{"compound": "gaseous AlCl2(NHMe)", "system": "name: dichloro(methylamido)aluminium", "method": "ωB97X-D3(BJ)", "zero-point energy correction [eV]": 1.590}
{"compound": "gaseous MoCpBr⁺", "system": "quartet, cation of: bromo(cyclopentadienyl)molybdenum", "method": "ωB97X-D3(BJ)", "zero-point energy correction [eV]": 2.354}
{"compound": "gaseous GaMeCl2⁺", "system": "doublet, cation of: dichloro(methyl)gallium", "method": "ωB97X-D3(BJ)", "zero-point energy correction [eV]": 0.994, "lowest harmonic vibrational frequency [cm-1]": 33, "maximum harmonic vibrational wavenumber [cm-1]": 3256}
{"compound": "gaseous TeI4⁻", "system": "doublet, anion of: tellurium tetraiodide", "method": "ωB97X-D3(BJ)", "zero-point energy correction [eV]": 0.057, "lowest harmonic vibrational frequency [cm-1]": 6, "maximum harmonic vibrational wavenumber [cm-1]": 179}
{"compound": "gaseous RuBr(CO)2⁻", "system": "singlet, anion of: bromodicarbonylruthenium", "method": "ωB97X-D3(BJ)", "zero-point energy correction [eV]": 0.477, "lowest harmonic vibrational frequency [cm-1]": 30, "maximum harmonic vibrational wavenumber [cm-1]": 2022}
{"compound": "gaseous Rh(thd)⁻", "system": "doublet, anion of: (2,2,6,6-tetramethyl-3,5-heptanedionato)rhodium", "method": "ωB97X-D3(BJ)", "remark": "a ground state's spin is unsure", "zero-point energy correction [eV]": 7.679}
{"compound": "gaseous AsOCl2⁺", "system": "singlet, cation of: dichlorooxoarsenic", "method": "ωB97X-D3(BJ)", "zero-point energy correction [eV]": 0.171}
{"compound": "gaseous SeI2", "system": "name: selenium diiodide", "method": "ωB97X-D3(BJ)", "zero-point energy correction [eV]": 0.039}
{"compound": "gaseous Fe(CO)4(NCMe)⁺", "system": "doublet, cation of: (acetonitrile)tetracarbonyliron", "method": "ωB97X-D3(BJ)", "zero-point energy correction [eV]": 2.203}
{"compound": "gaseous ZnCl(NSi2H6)⁺", "system": "doublet, cation of: chloro(disilylamido)zinc", "method": "ωB97X-D3(BJ)", "zero-point energy correction [eV]": 1.551}
{"compound": "gaseous IrOBr4⁺", "system": "singlet, rearranged, cation of: tetrabromooxoiridium", "method": "ωB97X-D3(BJ)", "zero-point energy correction [eV]": 0.186, "lowest harmonic vibrational frequency [cm-1]": 29, "maximum harmonic vibrational wavenumber [cm-1]": 1079}
{"compound": "gaseous Pt(CO)2", "system": "name: dicarbonylplatinum", "method": "ωB97X-D3(BJ)", "zero-point energy correction [eV]": 0.426, "lowest harmonic vibrational frequency [cm-1]": 18, "maximum harmonic vibrational wavenumber [cm-1]": 2258}